DFT results

O vacancy with added H near the interface of SiO2 on the polar faces of GaN, 2.5 Å from the Ga-face GaN (0001) interface (interface 1) into the amorphous SiO2
functional: r2SCAN
remark: one site in one model; the passivant doesn't stay bonded at the defect; not checked against measurements
binding energy with respect to atomic H (positive = exothermic binding), q = +1 → +1: 3.99 eV
E_bind(H) (isolated-atom reference, exothermic positive, E_F at midgap of GaN): 3.16 eV
binding energy relative to an isolated H atom with the Fermi level at the conduction band minimum of GaN (positive = bound): 2.70 eV

an O vacancy with added H near the interface of amorphous La2O3 on amorphous SiO2, 1.8 Å into the amorphous La2O3 from interface 1
functional: HSE06
remark: one site in one model; the defect moves or rebonds away from this site; a lower structure may be missing; the passivant doesn't stay bonded at the defect; a nearby site is lower; a lower state of another sort isn't counted; includes a wider rearrangement of the stack; an unsure charge correction; not checked against measurements
binding energy with respect to atomic H (positive = exothermic binding), q = +2 → +2: 0.90 eV

gallium dangling bond back-bonded to three N atoms with an H atom added, near the interface of Si3N4 on the polar faces of GaN, 0.6 Å deep in GaN, interface 1, Ga-face (0001) GaN/Si3N4
functional: HISS
remark: one site in one model; a lower structure may be missing; a form with H as a separate proton is probably lower; not checked against measurements
binding energy with respect to atomic H (positive = exothermic binding), q = 0 → 0: 3.57 eV
E_b vs. free H atom (E_F = E_V of GaN, positive when bound): 0.45 eV

an N dangling bond (backed by two Si) with added H near the interface of Si3N4 on Si(001), 0.1 Å into the amorphous Si3N4 from interface 2
functional: HSE06
remark: one site in one model; a lower structure may be missing; not checked against measurements
binding energy with respect to atomic H (positive = exothermic binding), q = 0 → 0: 4.74 eV
hydrogen binding energy referenced to the free atom for a Fermi level at the silicon valence band edge (positive when bound): 4.74 eV
E_b vs. free H atom (E_F at Si midgap, positive if bound): 4.23 eV
E_bind (isolated H atom reference, E_F = E_CBM(Si), > 0 if bound): 3.67 eV

near-interface H-decorated B_C defect in the polar-face SiO2/4H-SiC stack, 3.8 Å inside 4H-SiC from interface 1, SiO2/4H-SiC on the (0001) Si face
functional: HSE06
remark: one site in one model; the passivant doesn't stay bonded at the defect; not checked against measurements
hydrogen binding energy referenced to the isolated atom in the n-type limit (Fermi energy at the CBM of 4H-SiC, positive if favorable): 0.79 eV

V_O–H complex near the interface of Al2O3 with As-terminated In0.5Ga0.5As(001), interface 1 (upper In0.5Ga0.5As(001), As-terminated, against Al2O3) + 5.2 Å into a-Al2O3
functional: r2SCAN
remark: one site in one model; a lower structure may be missing; not checked against measurements
E_b vs. free H atom (E_F = E_V of In0.5Ga0.5As, positive when bound): 2.80 eV
E_bind(H) (isolated-atom reference, exothermic positive, E_F at midgap of In0.5Ga0.5As): 2.90 eV
binding energy relative to an isolated H atom with the Fermi level at the conduction band minimum of In0.5Ga0.5As (positive = bound): 2.99 eV